Computed values

InGaZnO$_4$ in a low-density amorphous state at 5.24 g/cm³, O atom (bonded to 1 In, 1 Ga and 2 Zn at 1.84 to 2.18 Å), defect-free, quenched sample 3
functional: r²SCAN with semicore states
remark: such values missed their lab check; a learned potential made the glass
quadrupole coupling C_Q of ¹⁷O: 2.91 MHz